Computed values

r2SCAN meta-GGA predicts that the Mössbauer hyperfine parameters of 99Ru in orthorhombic Ru3ZrSc2Ge3 in Amm2, no. 38 has an average Mössbauer isomer shift (IS) referenced to ruthenium metal of -0.38 mm/s.

r2SCAN+rVV10 predicts that trigonal BiPbKBr6 in P-31c, no. 163 has a me* (∥ ab) of 0.55 m_e and a me*[001] of 1.6 m_e.

r2SCAN meta-GGA predicts that NiZrSe2 in P2/m has an average volume per atom of 19.4 Å3/atom.

r2SCAN meta-GGA gives tetragonal Ga5RhTi in P4/mmm, no. 123 a bulk resistivity times mean free path along the axis where the product is largest of 21.2 ×10⁻¹⁶ Ω m².

r2SCAN shifted to the HSE06 gap predicts that monoclinic OsLi5O5 in C2/m, no. 12 has a refractive index at 589 nm nearly normal to the bc plane of 2.05, a refractive index at 589 nm at 9° to the c axis of 2.14 and a RI at 589 nm (along b) of 2.95.

r2SCAN+U gives monoclinic TaTi2O6 in C2/m, no. 12 a Ti spin moment magnitude (with SOC) of 0.34 μ_B.

r2SCAN meta-GGA gives tetragonal Au4BaAs3 in P4/mmm, no. 123 a number of 4p electrons per arsenic atom in filled states of 3.8 and a centre of gravity of the occupied As 4p states with respect to the Fermi energy of -4.02 eV.

r2SCAN meta-GGA gives orthorhombic Pt3Hf2Sc in Pmmn, no. 59 an ε″ (interband, 0.5 eV) of 79, an ε″ (interband, 0.75 eV) of 50, an ε″ (interband, 1 eV) of 31, an ε″ (interband, 1.25 eV) of 20, an ε″ (interband, 1.5 eV) of 13 and an ε″ (interband, 2 eV) of 11.

r2SCAN meta-GGA predicts that monoclinic TcLaBaN4 in P2_1/m, no. 11 has a mean atoms-in-molecules (AIM) basin volume for Ba of 26.6 Å3, a mean atoms-in-molecules (AIM) basin volume for La of 19.7 Å3, a mean atoms-in-molecules (AIM) basin volume for Tc of 11.5 Å3 and a mean atoms-in-molecules (AIM) basin volume for N of 18.0 Å3.

r2SCAN meta-GGA gives tetragonal AuPd3Hf2 in P4mm, no. 99 a Fermi-level DOS projected onto Hf 5d orbitals (per eV per Hf atom) of 0.41, a Fermi-level DOS projected onto Pd 4d orbitals (per eV per Pd atom) of 0.078 and a Fermi-level DOS projected onto Au 5d orbitals (per eV per Au atom) of 0.029.

HSE06 hybrid DFT gives CuBF4 in P21/c a computed lowest direct bandgap of 3.45 eV and a computed band gap with SOC of 3.38 eV.

r2SCAN meta-GGA predicts that YCo2RuGa4 in R-3m has a main component Vzz of the EFG tensor at Ru of -3.27 ×10²¹ V/m², an EFG asymmetry parameter η at the Ru site of 0.18, a magnitude of the Ru quadrupole coupling constant of 36.4 MHz and a highest zero-field quadrupole resonance frequency of the Ru nuclei of 10.8 MHz.

r2SCAN+rVV10 predicts that rhombohedral UCaAs2 in R-3m, no. 166 has a modulus of rigidity (G) of 42.8 GPa, an E-modulus of 106 GPa, a Poisson ratio of 0.24, a theoretical density of 6.87 g/cc, a bulk modulus of 66.5 GPa and an A^U of 0.70.

r2SCAN meta-GGA predicts that rhombohedral Al3RhY2 in R-3m, no. 166 has an average interband contribution to Im(ε) in the 800–2500 nm range of 44.

r2SCAN+rVV10 gives orthorhombic CON6 (carbonyl diazide) in Pnma, no. 62 a main component Vzz of the EFG tensor at C of 2.09 ×10²¹ V/m², an EFG asymmetry parameter η at the C site of 0.72, a main component Vzz of the EFG tensor at O of -14.1 ×10²¹ V/m², an EFG asymmetry parameter η at the O site of 0.22, a magnitude of the O quadrupole coupling constant of 8.73 MHz and a highest zero-field quadrupole resonance frequency of the O nuclei of 2.59 MHz.

r2SCAN meta-GGA gives trigonal CsRuAs2O8 in P-3, no. 147 an average volume per atom of 16.7 Å3/atom.